DFT results

Crystal, Case, Theory, Remark, Transition level above valence band of amorphous InGaZnO4 (+1/0) [eV]
Ga-site Cu near the a-SiO2/a-InGaZnO4 interface, 2.8 Å into the a-InGaZnO4 from interface 1, HISS, one site in one model; a metastable level in HSE06; involves a charge at which the stack's own anions bond to each other, 1.73